DFT-HSE06 gives a (11-20) slab of V3Ru4Zn (R-3m, #166) (4.2-Å-thick slab) a DOS near E_F (about ±0.2 eV) of 0.634 states/eV per atom.